First-principles data

compound  space group  case  method  remark  result
RbYCr₂O₆  P4/mmm, No. 123  uniaxial strain ε = -3.6% along [100]  LDA  -  electronic DOS g(EF) 0.534 states/eV per atom; spin polarization around the Fermi energy 89.02 %; highest spin moment of any atom 1.844 Bohr magnetons
InMo  Pm-3m, No. 221  -  revPBE  -  electronic DOS g(EF) 1.055 states/eV per atom; mean carrier speed at the Fermi energy 4.528 10⁵ m/s
NiBN₂  P-6m2, No. 187  -  PBE  -  electronic DOS g(EF) 0.386 states/eV per atom
Mg₃Ag  P6₃/mmc, No. 194  -  PW91  doubtful: the k-mesh, or the interpolation on it, may be too coarse  electronic DOS g(EF) 0.279 states/eV per atom
ZrTiH4  C2/m  -3% biaxial strain in the (001) plane  PBEsol  -  electronic DOS g(EF) 0.282 states/eV per atom; energy relative to the unstrained structure 6.769 meV/atom; mean in-plane stress (negative in compression) -4.445 GPa
TiSnSe4  P2/m  -  PBE+D3(BJ)  -  electronic DOS g(EF) 0.290 states/eV per atom; Hill shear modulus 17.81 GPa; modulus of elasticity (Hill average) 46.26 GPa
MgNi₂In  Fm-3m, No. 225  lattice fixed to that of MgAg₂In  PBEsol  -  electronic DOS g(EF) 0.788 states/eV per atom; mean carrier speed at the Fermi energy 4.898 10⁵ m/s
VNbN₂  P-6m2, No. 187  -  PBEsol  -  electronic DOS g(EF) 0.307 states/eV per atom; mean carrier speed at the Fermi energy 3.240 10⁵ m/s
YMg2  P6/mmm  -  PBEsol  -  electronic DOS g(EF) 0.704 states/eV per atom; mean carrier speed at the Fermi energy 4.553 10⁵ m/s
TaNbN₂  P-6m2, No. 187  12 GPa  MS2  doubtful: the k-mesh, or the interpolation on it, may be too coarse  electronic DOS g(EF) 0.170 states/eV per atom
RuCoTiSi6  I4mm  -  PBEsol  -  electronic DOS g(EF) 0.439 states/eV per atom
CoNi2Fe  P4/mmm  -  PBE  -  electronic DOS g(EF) 0.758 states/eV per atom; mean carrier speed at the Fermi energy 3.256 10⁵ m/s; spin polarization around the Fermi energy -59.32 %; highest spin moment of any atom 2.772 Bohr magnetons